DFT results

- rhombohedral HfTeHI in R3m, two-dimensional (2D) nanosheet, 2-layer: SCAN directionally averaged hole effective mass (harmonic mean) 0.679 mₑ
- tetragonal FrLiMgTe2 in I-4m2, V_Mg^{0} defect, 25-atom supercell, referenced to the pure elements: HSE06 (remark: doubtful: it includes the strain energy of another functional's geometry) E_form 4.44 eV